Simulation summary

We ran PBE+D3(BJ) on monoclinic MgSn2O3 (space group P21/m) (-1.2% uniaxial strain along [010]) and found that its a-axis lattice constant is 6.070 Å, its unit-cell edge length b is 3.948 Å, its c is 8.644 Å, its ρ is 5.017 g/cm3, its mean nearest-neighbour distance is 2.094 Å and its minimum distance from Mg to its nearest neighbors is 1.991 Å.
When monoclinic InVSe4 (space group P21/c) is calculated with PBEsol, the ΔE_f is -0.44 eV per atom.
When InAlSb2 (space group P3m1) (+2% uniaxial strain along [11-20], other dimensions held) is calculated with PBEsol (remark: doubtful: the gap is so narrow that the bands may be inverted), the m_h* (harmonic average over directions) is 0.061 mₑ.
When hexagonal Ti12Cd2TlSn (space group P-6m2) is calculated with MACE-MPA-0 (machine-learned potential) (remark: without LO-TO splitting), the highest phonon wavenumber at q = 0 (without LO–TO splitting) is 191 cm-1.